Task: estimate the r²SCAN result for fcc Cu Σ5 (310)[001] symmetric tilt grain boundary with F segregant (GB solute coverage = 1.24 atoms nm⁻²) (remark: this method missed its lab check).
Answer: lowest segregation energy E_seg,min with respect to the most stable solute site in bulk Cu (negative if bound) -1.10 eV